DFT results

crystal; space group; system; functional; result
rhombohedral MnBi₂Te₄; R3̄m, no. 166; -4.5% uniaxial deformation along [112̄0]; PET-OMat-S+D3(BJ) (machine-learned potential); "elastic strain energy 9.168 meV per atom; σ (uniaxial, tension positive) -2.119 GPa"
Fe3RhN; Pm-3m; -1.6% biaxial strain in the (111) plane; MACE-MPA-0 (machine-learned potential); "elastic strain energy 5.412 meV per atom; direction-averaged in-plane stress σ_ip (positive for tension) -4.872 GPa"
trigonal InGa₃Se₃S; P3m1, no. 156; +1.5% uniaxial deformation along [11̄00]; PBE+D3(BJ); "elastic strain energy 1.311 meV per atom; σ (uniaxial, tension positive) 1.130 GPa"
orthorhombic ordered TiSe₀.₅S₀.₅; Pmm2, no. 25; ε_biax = +1.2% in the (010) plane; SevenNet-l3i5 (machine-learned potential); "elastic strain energy 3.313 meV per atom; direction-averaged in-plane stress σ_ip (positive for tension) 2.681 GPa"